First-principles data

r²SCAN predicts that CuPd3O6 (Cmmm) (remark: elastically unstable) has an elastic constant C11 of 293 GPa, an elastic constant C12 of 145 GPa, an elastic constant C13 of 130 GPa, an elastic constant C22 of 356 GPa, an elastic constant C23 of 152 GPa and an elastic constant C33 of 316 GPa. r²SCAN predicts that inverse spinel CuGa2O4 (Imma) has an elastic constant C11 of 354 GPa, an elastic constant C12 of 108 GPa, an elastic constant C13 of 155 GPa, an elastic constant C22 of 372 GPa, an elastic constant C23 of 153 GPa and an elastic constant C33 of 247 GPa. r²SCAN gives Sc5Zr5Bi6 (Amm2) an elastic constant C11 of 175 GPa, an elastic constant C12 of 40.3 GPa, an elastic constant C13 of 35.5 GPa, an elastic constant C22 of 143 GPa, an elastic constant C23 of 77.4 GPa and an elastic constant C33 of 139 GPa. r²SCAN predicts that MgB2C2 (Cmce) has an elastic constant C44 of 42.2 GPa, an elastic constant C55 of 36.3 GPa and an elastic constant C66 of 243 GPa. r²SCAN gives MgSbAsO6 (P-31c) an elastic constant C11 of 338 GPa, an elastic constant C12 of 140 GPa, an elastic constant C13 of 58.1 GPa, an elastic constant C33 of 171 GPa, an elastic constant C44 of 60.4 GPa and an elastic constant C15 of -5.2 GPa. r²SCAN gives Cu2ZrTeSe2 (C2/m) an elastic constant C11 of 86.8 GPa, an elastic constant C12 of 30.0 GPa, an elastic constant C13 of 26.8 GPa, an elastic constant C22 of 101 GPa, an elastic constant C23 of 27.7 GPa and an elastic constant C33 of 55.0 GPa. r²SCAN gives YCo2P2 (P4/nmm) an elastic constant C11 of 281 GPa, an elastic constant C12 of 90.7 GPa, an elastic constant C13 of 115 GPa, an elastic constant C33 of 298 GPa, an elastic constant C44 of 106 GPa and an elastic constant C66 of 66.0 GPa. r²SCAN predicts that Nb5Si4 (P63/mcm) has an elastic constant C11 of 329 GPa, an elastic constant C12 of 143 GPa, an elastic constant C13 of 117 GPa, an elastic constant C33 of 343 GPa and an elastic constant C44 of 109 GPa. r²SCAN gives La2Mg3Ni2Ga (Cm) an elastic constant C46 of 5.3 GPa. r²SCAN gives Y2Cu2O2TeS (P4mm) an elastic constant C11 of 190 GPa, an elastic constant C12 of 45.2 GPa, an elastic constant C13 of 57.5 GPa, an elastic constant C33 of 122 GPa, an elastic constant C44 of 23.5 GPa and an elastic constant C66 of 44.7 GPa. r²SCAN+rVV10 predicts that SnF2 (Cc) (remark: elastically unstable) has an elastic constant C46 of -7.6 GPa. r²SCAN+rVV10 gives C20H14N4O4 (P-1) an elastic constant C44 of 12.9 GPa, an elastic constant C55 of 3.2 GPa, an elastic constant C66 of 5.3 GPa, an elastic constant C14 of 1.5 GPa, an elastic constant C15 of -0.8 GPa and an elastic constant C16 of 0.8 GPa. r²SCAN gives beta-Cu2V2O7 (C2/c) an elastic constant C11 of 76.5 GPa, an elastic constant C12 of 53.8 GPa, an elastic constant C13 of 62.4 GPa, an elastic constant C22 of 147 GPa, an elastic constant C23 of 90.3 GPa and an elastic constant C33 of 176 GPa. r²SCAN+rVV10 gives SrEr2Se4 (Pnma) an elastic constant C11 of 90.9 GPa, an elastic constant C12 of 33.5 GPa, an elastic constant C13 of 37.9 GPa, an elastic constant C22 of 116 GPa, an elastic constant C23 of 41.7 GPa and an elastic constant C33 of 112 GPa. r²SCAN predicts that Cu2Ag3Zn4 (C2/m) has an elastic constant C44 of 71.1 GPa, an elastic constant C55 of 50.1 GPa, an elastic constant C66 of 73.9 GPa, an elastic constant C15 of -31.7 GPa, an elastic constant C25 of -0.3 GPa and an elastic constant C35 of 26.3 GPa. r²SCAN+rVV10 gives InTe (R-3m) an elastic constant C11 of 54.8 GPa, an elastic constant C12 of 18.1 GPa, an elastic constant C13 of 10.2 GPa, an elastic constant C33 of 30.7 GPa, an elastic constant C44 of 9.1 GPa and an elastic constant C14 of 0.5 GPa.